First-principles data

HSE gives Rb2P2SO5 (Imm2) (on the lattice of Cs2P2SO5) a theoretical E_gap of 5.36 eV.